Computed values

Ni(dmap) adsorbed on Al-terminated NiAl(100), dmap: 1-dimethylamino-2-propoxide / rev-vdW-DF2 / carbon–nitrogen bond length in the adsorbate: 1.49 angstrom